crystal; space group; theory; nearest neighbours (In–S) [Å]; nearest neighbours (Hg–S) [Å]; nearest neighbours (Hg–Te) [Å]
HgIn2TeS3; P1; r2SCAN+rVV10; 2.47; 2.56; 2.76